Simulation summary

At the RPBE + harmonic transition-state theory on rescaled r2SCAN geometries and vibrations level, O migration by the interstitial mechanism in MoSi2 (space group I4/mmm) (in the fastest direction, within the (001) plane, under 1 bar each of H2O and H2, as if the solution stayed dilute and no compound formed) (remark: not checked against measurements) shows a log₁₀[Φ/(atoms m⁻¹ s⁻¹)] at 100 °C of -39.8, a log₁₀[Φ/(atoms m⁻¹ s⁻¹)] at 400 °C of -12.8 and a log₁₀[Φ/(atoms m⁻¹ s⁻¹)] at 800 °C of -0.1.
At the PBEsol + harmonic transition-state theory on rescaled r2SCAN geometries and vibrations level, diffusion of interstitial iodine in cubic trinickel aluminide (space group Pm-3m) (I_Al at rest (Al ejected), p(I2) = 1 bar, infinite dilution, compound formation suppressed) (remark: not checked against measurements; run without spin, though r2SCAN would give the crystal moments; the lowest interstitial has a host atom off its site, which may take a high barrier to reach; in the undisturbed crystal it would dissolve less, bind to vacancies much more strongly and perhaps move faster; the small cell strains the interstitial, raising its energy; the small cell strains the saddle, raising its energy; one saddle of the network is mostly a move of host atoms, with an assumed prefactor; reaching this path from the most stable site may cost more) shows a log₁₀[Φ/(atoms m⁻¹ s⁻¹)] at 100 °C of -76.0, a log₁₀[Φ/(atoms m⁻¹ s⁻¹)] at 400 °C of -34.4 and a log₁₀[Φ/(atoms m⁻¹ s⁻¹)] at 800 °C of -15.2.
According to r2SCAN + harmonic transition-state theory, diffusion of interstitial sulfur in tetragonal dititanium nitride (space group P4<sub>2</sub>/mnm) (kick-out configuration with S in place of N at the energy minimum, transport along the fastest axis [001], H<sub>2</sub>S/H<sub>2</sub> atmosphere with 1 bar of each gas, hypothetical dilute solution with no compound forming) (remark: not checked against measurements; the lowest interstitial has a host atom off its site, which may take a high barrier to reach; in the undisturbed crystal it would dissolve less, bind to vacancies more strongly and perhaps move faster; one saddle of the network is mostly a move of host atoms, with an assumed prefactor; reaching this path from the most stable site may cost more) has a log₁₀[Φ/(atoms m⁻¹ s⁻¹)] at 100 °C of 9.6, a log₁₀[Φ/(atoms m⁻¹ s⁻¹)] at 400 °C of 13.8 and a log₁₀[Φ/(atoms m⁻¹ s⁻¹)] at 800 °C of 15.9.
At the r2SCAN + harmonic transition-state theory level, Ar migration by the interstitial mechanism in Mo3Al (space group Pm-3n) (under 1 bar of Ar, as if the solution stayed dilute and no compound formed) (remark: not checked against measurements) shows a log₁₀[Φ/(atoms m⁻¹ s⁻¹)] at 100 °C of -161.9, a log₁₀[Φ/(atoms m⁻¹ s⁻¹)] at 400 °C of -83.1 and a log₁₀[Φ/(atoms m⁻¹ s⁻¹)] at 800 °C of -46.5.
At the PBEsol + harmonic transition-state theory on rescaled r2SCAN geometries and vibrations level, diffusion of interstitial oxygen in hexagonal tantalum nitride (space group P-62m) (O takes an N lattice site and ejects that atom along the path, in the (001) plane along its fastest direction, under 1 bar of O<sub>2</sub> gas, ideal dilute solution with no compound formed) (remark: not checked against measurements; a lower path may have been missed; beyond the dilute limit, so only a formal value) shows a log₁₀[Φ/(atoms m⁻¹ s⁻¹)] at 100 °C of -16.6, a log₁₀[Φ/(atoms m⁻¹ s⁻¹)] at 400 °C of -0.9 and a log₁₀[Φ/(atoms m⁻¹ s⁻¹)] at 800 °C of 6.4.
According to r2SCAN + harmonic transition-state theory, diffusion of interstitial fluorine in trigonal Ni<sub>2</sub>Al<sub>3</sub> (space group P-3m1) (fastest diffusion direction, in the (001) plane, p(HF) = p(H<sub>2</sub>) = 1 bar, assuming a dilute solution and no compound formation) (remark: not checked against measurements; the barrier within one plane is at rougher settings; one saddle of the network is mostly a move of host atoms, with an assumed prefactor; one hop wasn't confirmed by a DFT saddle, so a barrier may be higher; reaching this path from the most stable site may cost more) has a log₁₀[Φ/(atoms m⁻¹ s⁻¹)] at 100 °C of -0.3, a log₁₀[Φ/(atoms m⁻¹ s⁻¹)] at 400 °C of 7.7 and a log₁₀[Φ/(atoms m⁻¹ s⁻¹)] at 800 °C of 11.6.